Crystal, Space group, Case, Method, Remark, Result
a-SiO₂ functionalized with OH at 4.1 groups/nm², -, "Si atom (in C3H9O3Si; bonded to 3 O, and to O of the surface) of the adsorbed product of the step O-H* + SiPh(OMe)3 → O-Si(OMe)3* + C6H6, 0.69 nm⁻² coverage", r2SCAN+rVV10, "one small patch, and a learned potential made the glass; the surface is metastable, as it has a lower form; the product may have lower forms", length of the shortest silicon–oxygen bond 1.61 Å; d_max(Si–O) 1.64 Å; adsorbate–surface Si–O bond length 1.62 Å; perpendicular height above the outermost heavy atom of the adsorbate-free substrate 0.2 Å
"loss of one H atom from adsorbed CH₃CH₂CH₂CH₃ to the surface, forming CH₃CH₂CH₂CH₂* and H*, on Al-terminated CuAl₂(001) (θ phase)", -, -, rev-vdW-DF2, not checked against measurements, energy of reaction with all species adsorbed separately 0.30 eV
gaseous InMeF(dmp), -, name: (3-dimethylaminopropyl)fluoro(methyl)indium, ωB97M-V//ωB97X-D3(BJ), the ion is at best metastable, In-centred 5p character of the orbital holding the additional electron in the structurally rearranged anion 49 %; In-centred 5s character of the orbital holding the additional electron in the structurally rearranged anion 20 %; C-centred 2p character of the orbital holding the additional electron in the structurally rearranged anion 12 %; C-centred 2s character of the orbital holding the additional electron in the structurally rearranged anion 5 %; contribution from outside the free atoms' occupied shells to the added electron's orbital in the rearranged anion 6 %; root-mean-square radius of the orbital occupied by the excess electron in the rearranged anion 2.4 Å
MoSi2, I4/mmm, "C11b structure, in biaxial tension in (001), equal strains in the plane, free along its normal", r2SCAN, -, elastic strain energy per atom under a biaxial strain of 0.8% 2.6 meV per atom; elastic strain energy per atom under a biaxial strain of 2% 15.9 meV per atom; elastic strain energy per atom under a biaxial strain of 4% 60.6 meV per atom; elastic strain energy per atom under a biaxial strain of 6% 129.6 meV per atom; elastic strain energy per atom under a biaxial strain of 8% 218.7 meV per atom; elastic strain energy per atom under a biaxial strain of 10% 323.6 meV per atom
gas-phase abstraction Ir(MeCp)(chd) + H → Ir(cyclo[CH2CHCHCHCHCH])(MeCp) + H2, -, "chd: 1,3-cyclohexadiene", ωB97X-D3(BJ), -, C–H interatomic distance for the bond that reacts in the first reactant 1.11 Å; MBO(C–H) for the reacting bond in the first reactant 0.93; atomic charge of Ir in the first reactant from Hirshfeld population analysis 0.15 e; reaction-centre C charge in the first reactant by Hirshfeld partitioning -0.08 e
"P-doped SiGe (F-43m, 7.3×10²⁰ cm⁻³, 3.12% of Si sites substituted)", -, "ordered alloy, neutral dopants in a periodic supercell, undoped r2SCAN lattice parameters, without SOC", r2SCAN, not checked against measurements, Fermi level relative to the conduction band minimum 0.213 eV
wurtzite GaN, "P6₃mc, No. 186", "Coᵢ, spin-polarized, total moment 3 μB at charge state +2 and 2 μB at charge state +1", DD-r2SCAN, such values missed their lab check, "vertical emission energy for radiative electron capture at charge state +2 1.73 eV; vertical optical ionization energy, electron to the conduction band, initial charge state +1 2.98 eV; vertical emission energy for radiative hole capture at charge state +1 0.71 eV; vertical photoionization energy for hole emission from charge state +2 1.97 eV"
amorphous InGaZnO₄ generated with a cooling rate of 3 K/ps, -, "In atom (bonded to 6 O at 2.09 to 2.38 Å), defect-free quenched configuration #4", r2SCAN with semicore states, "such values missed their lab check, which had only other elements; a learned potential made the glass", ¹¹⁵In nuclear quadrupole coupling constant (C_Q) -244 MHz
an isolated pair of neutral He and Co atoms, -, "lowest electronic state found, spin-unrestricted", scalar-relativistic r2SCAN, -, ⟨S²⟩ at 0.6 Å 0.75; ⟨S²⟩ at 0.7 Å 0.75; ⟨S²⟩ at 0.8 Å 0.76; ⟨S²⟩ at 0.9 Å 0.77; ⟨S²⟩ at 1 Å 0.83; ⟨S²⟩ at 1.1 Å 0.99
gaseous Ti(C2H5)Cl3, -, -, ωB97X-D3(BJ), -, μ 2.26 D
the gas-phase dissociation SnClI → SnI + Cl, -, -, r2SCAN-D4//ωB97X-D3(BJ), not checked against measurements, BDE at 0 K 3.86 eV
first-order saddle point on the gas-phase ligand-exchange pathway from SiBr₄ + AlH(CH₃)₂ to SiHBr₃ + Al(CH₃)₂Br, -, "singlet pathway, elementary step 2 of 2", ωB97X-D3(BJ), -, interatomic distance R(Si-Br) for the bond cleaved during the reaction 2.55 Å; Mayer bond order of the Si–Br bond broken in the reaction 0.61; interatomic distance R(Al-H) for the bond cleaved during the reaction 1.75 Å; Mayer bond order of the Al–H bond broken in the reaction 0.31; Si–H separation for the bond created by the reaction 1.56 Å; bond order (Mayer) of the Si–H bond formed on going from reactants to products 0.61
the aqueous cleavage of the Si-N bond of Si(NHSiH3)3-NH2 (a cluster model of silicon nitride) by water (helped by H2PO4⁻), -, "3 further explicit waters, etchant at 1 mol/L, associative path", ωB97M-V/C-PCM//B3LYP-D4, this method missed its lab check; the change with temperature is unreliable; ωB97M-V's Si-N barriers are far below those from measured etch rates, per-bond log10 TST rate (rate in s⁻¹) for 1 M etchant at T = 80 °C 3.2; per-bond log10 TST rate (rate in s⁻¹) for 1 M etchant at T = 160 °C 2.9
"polar orthorhombic (Pca2_1) Hf₀.₅Zr₀.₅O₂, Si on 3.12% of cation sites, uncompensated O vacancies on 1.56% of O sites", -, "fully relaxed, one Zr₁₆Hf₁₅SiO₆₃ SQS, lowest unconstrained polarization switching pathway found for 32 f.u.", r2SCAN+rVV10, the saddle is unconfirmed, transition-state cell volume normalised by the number of cation sites 33.75 Å3; calculated energy gap (at the transition state) 2.53 eV
clean AlN(101̄0) surface, -, "surface Al atom (bonded to H and 3 N; 0.1 Å above the adsorbate-free surface's top heavy atom) beside reacted H2 (split into H (on N) and H (on Al)), 1.08 nm⁻² coverage", HSE06 ΔSCF on r2SCAN+rVV10 geometries, "its lab check passed, but had no case like this; its calibration, in a metal, may not carry over; other products may be lower", Al 2p3/2 core-electron binding energy (CEBE) from the adsorbate-free substrate's vacuum level on a scale anchored to one measured line 77.12 eV
gas-phase reaction Se(NHtBu)2 → Se(NH2)(NHtBu) + Me2C=CH2, -, -, r2SCAN-D4//PBE0-D3(BJ), not checked against measurements, enthalpy of activation at 298 K (one step) 242.8 kJ mol⁻¹
CH2CCH2 adsorbed on Si-terminated tetragonal WSi2(112), -, -, rev-vdW-DF2, -, closest C(ads)–Si(surf) contact 1.83 Å; adsorbate C–H bond length 1.10 Å; internal C-C bond length of the adsorbate 1.50 Å
gas-phase silylation reaction AlCl₃ + SiHCl₃ → Al(SiCl₃)Cl₂ + HCl, -, -, transition-state theory with Eckart tunneling on ωB97M-V//ωB97X-D3(BJ), not checked against measurements, "log₁₀ reaction probability per collision (100 °C, high-pressure limit) -28.8; log₁₀ reaction probability per collision (200 °C, high-pressure limit) -23.8; log₁₀ reaction probability per collision (300 °C, high-pressure limit) -20.5; log₁₀ reaction probability per collision (400 °C, high-pressure limit) -18.2"
the aqueous reaction H2O2 + SiH2(OH)(SiH2F) → H2O + SiH2(OH)(OSiH2F), -, "undissociated molecules at 1 mol/L in pure water, no explicit solvent", r2SCAN-D4/SMD//B3LYP-D4, checked against only a few measurements, reaction free energy at 25 °C -560.9 kJ mol⁻¹
polar orthorhombic (Pca21) ZrO2 with Al on 6.25% of the cation sites and compensating vacancies on 1.56% of the O sites, -, "(001) film at -3% biaxial strain, one quasi-random Zr30Al2O63 cell, uniform polarization reversal through the tetragonal structure", LDA, not checked against measurements, polarization switching barrier 54.7 meV per formula unit; E_reversed − E_initial (dopants fixed in place) 45.7 meV per formula unit; Ps along c (ΔP/2) 52.6 μC/cm²
4H-SiC, "P6₃mc, No. 186", "Nᵢ–Oᵢ complex, 4H polytype, charge +2, spin 1/2, about Cs symmetry, nucleus: Si with 4 C at 1.86 to 1.97 Å, 2.81 Å from the atom with the most spin, mean of 2 alike", HSE06, the isotropic part lacks core polarization, ²⁹Si isotropic hyperfine coupling constant -42.6 MHz; ²⁹Si anisotropic hyperfine parameter b (with A∥ = a + 2b) -9.31 MHz
gas-phase ion-pair formation e⁻ + AlMeCl2 → AlMeCl⁺ + Cl⁻ + e⁻, -, -, PBE0-D3(BJ)//ωB97X-D3(BJ), not checked against measurements, thermochemical threshold at 0 K 8.48 eV
reaction of adsorbed Al(CH₃CH(CH₂)CH₃)3 with adsorbed RhF₆ to give adsorbed Al(CH₃CH(CH₂)CH₃)3F and RhF₅ on the Al/Rh-terminated (110) surface of RhAl, -, -, optB88-vdW//rev-vdW-DF2, "the same calculation in rev-vdW-DF2 missed its lab check; no saddle, as the path falls straight to the products; further bonds break past the saddle; the top lies below the separated reactants or products", "barrier along the proposed path, relative to the separately adsorbed reactants -2.21 eV"
zircon (ZrSiO₄), -, Wᵢ, DD-RSH-CAM, -, "nearest-neighbour distance dNN of W (neighbour: O), charge -1 2.12 Å; nearest-neighbour distance dNN of W (neighbour: O), charge -2 2.12 Å; nearest-neighbour distance dNN of W (neighbour: O), charge -4 2.14 Å"